DFT results

Compound  Symmetry  Case  Theory  Result
monoclinic In₂AlAs₂Bi  #8  fixed In₂AlAs₂Sb cell  DFT (r2SCAN)  ⟨dNN⟩ 2.556 Å; mean bond length between the Bi site and its 4 nearest neighbours 2.807 Å
tetragonal TaNb₂Mo₅  #139  fixed TaW₂Mo₅ cell  DFT (r2SCAN)  ⟨dNN⟩ 2.746 Å; mean bond length between the Nb site and its 8 nearest neighbours 2.746 Å